ScMgNb (P4/nmm) was studied in r2SCAN, where its Sc 3d PDOS per atom integrated over occupied states equals 1.9, its occupied Sc 3d band center relative to the Fermi level equals -1.20 eV, its Nb 4d PDOS per atom integrated over occupied states equals 4.4 and its occupied Nb 4d band center relative to the Fermi level equals -1.60 eV.